DFT results

At the rev-vdW-DF2 level, an ordered monolayer of the thiol C12H23F3S (R-SH → RS* + H*, R = 12,12,12-trifluorododecyl, H* on a surface anion) on bare monoclinic HfO2(-111) (2.29 molecules per nm², 1 per cell) (remark: this kind of calculation missed its lab check; such tilts were far too large) shows a θ_tilt of the chains (vs surface normal) of 66 degrees.
According to rev-vdW-DF2, an ordered monolayer of the amine C4H11N (R-NH2 → RNH2*, R = butyl) on Cu(111) (clean surface) (3.64 molecules/nm², 1 per cell) (remark: this kind of calculation missed its lab check; such tilts were far too large) has a θ_tilt of the chains (vs surface normal) of 60 degrees.
At the rev-vdW-DF2 level, an ordered monolayer of C6H6O (R-OH → RO* + H*, R = phenyl, H* on a surface anion) on bare Cu2O(111) (3.23 molecules per nm², 1 per cell) (remark: this kind of calculation missed its lab check; such tilts were far too large; a non-stoichiometric surface may be more stable; includes a rearrangement of the surface) shows a θ_tilt of the chains (vs surface normal) of 56 degrees.
According to rev-vdW-DF2, an ordered monolayer of the alcohol C8H18O (R-OH → RO* + ½ H2, R = octyl) on Co(0001) (clean surface) (3.81 molecules/nm², 1 per cell) (remark: this kind of calculation missed its lab check; such tilts were far too large) has a θ_tilt of the chains (vs surface normal) of 46 degrees.
At the rev-vdW-DF2 level, an ordered monolayer of the phosphonic acid C4H11O3P (R-PO(OH)2 → RPO3H* + ½ H2, R = butyl) on W(110) (clean surface) (3.54 molecules/nm², 1 per cell) (remark: this kind of calculation missed its lab check; such tilts were far too large) shows a θ_tilt of the chains (vs surface normal) of 62 degrees.